Within transition-state theory on rev-vdW-DF2//r2SCAN+rVV10, the reaction [C4H10N]* + MoCl5 → Cl* + [C4H10N]MoCl4* at a full inhibitor layer of butylamine (bound by BuNH2 → C4H10N* + ½ H2; 5.6 per nm²), less one molecule per cell, on pristine TiN(100) (surface cell area 1.78 nm², p = 10 Pa) (remark: not checked against measurements; from a constrained structure, not a true saddle; no saddle was found; with estimated vibrations) is found to have a log10 of the site-normalised forward rate (s⁻¹) at 400 °C, reverse step neglected of 4.1.
Within optB88-vdW//r2SCAN+rVV10, the reaction HfCp(NMe2)3 → C11H22HfN3* + H* (by C-H scission; HfCp(NMe2)3 = (cyclopentadienyl)tris(dimethylamido)hafnium) at a full inhibitor layer of octylphosphonic acid (bound by OctPO3H2 → PC8H18O3* + ½ H2; 5.7 per nm²), less one molecule per cell, on bare Ru(0001) (1.57 nm² cell) (remark: not checked against measurements; from a constrained structure, not a true saddle; the inhibitors move aside, over an unknown barrier; the reference layer relaxed to a lower form) is found to have a transition-state level, with the zero of energy at the separated reactants of 6.31 eV, an Ea from the adsorbed state of 7.32 eV and an increase in TS energy caused by the inhibitor, relative to the uninhibited surface, each at its best site of 8.49 eV.
Within transition-state theory on optB88-vdW//r2SCAN+rVV10, HfCl4 adsorbed on a full inhibitor layer of benzoic acid (bound by PhCOOH + OH* → C7H5O2* + H2O; 3.4 per nm²), less one molecule per cell, on a-SiO2 with an OH site density of 4.1 sites/nm² (surface cell area 1.45 nm², p = 10 Pa) (remark: not checked against measurements; one patch of a glass that a learned potential made; the slab has a lower form; with estimated vibrations) is found to have a log10 θeq of the intact molecule at 250 °C, neglecting reactions of 0.0.
Within transition-state theory on r2SCAN+rVV10, the reaction [C5HF6O2]* + Ru(tmm)(CO)3 → [C5HF6O2]Ru(tmm)(CO)2* + CO (Ru(tmm)(CO)3 = tricarbonyl(trimethylenemethane)ruthenium) at a full inhibitor layer of hexafluoroacetylacetone (enol) (bound by Hhfac → C5HO2F6* + ½ H2; 2.7 per nm²) on clean (111) surface of copper (surface cell area 1.48 nm², p = 10 Pa) (remark: not checked against measurements; an unconfirmed saddle; the separated products may be too high; with estimated vibrations) is found to have a log10(r_net / s⁻¹) per site at 150 °C, competing reactions neglected of -25.3, a log10(r_net / s⁻¹) per site at 250 °C, competing reactions neglected of -20.7 and a log10(r_net / s⁻¹) per site at 350 °C, competing reactions neglected of -17.5.
Within transition-state theory on ωB97M-V//r2SCAN+rVV10, the reaction O-H* + Hf(NMe2)4 → O-Hf(NMe2)3* + HNMe2 (Hf(NMe2)4 = tetrakis(dimethylamido)hafnium) at a full inhibitor layer of imidazole (bound by imidazole + OH* → C3H3N2* + H2O; 3.3 per nm²), less one molecule per cell, on a-HfO2 with an OH site density of 6.7 sites/nm² (surface cell area 1.19 nm², p = 10 Pa) (remark: not checked against measurements; from a constrained structure, not a true saddle; one patch of a glass that a learned potential made; with estimated vibrations) is found to have a log10(k/s⁻¹) from the adsorbed state at 250 °C of 9.2.
Within r2SCAN+rVV10, the reaction [C2H5S]* + Hf(NMe2)4 → NMe2* + [C2H5S]Hf(NMe2)3 (Hf(NMe2)4 = tetrakis(dimethylamido)hafnium) at a full inhibitor layer of diethyl disulfide (bound by Et2S2 → 2 C2H5S*; 2.7 per nm²), less one molecule per cell, on clean (110) surface of tungsten (1.48 nm² supercell) (remark: not checked against measurements) is found to have a reaction energy from the separated reactants to the adsorbed products of -0.48 eV and a net reaction energy with reactants and products at infinite separation of 1.09 eV.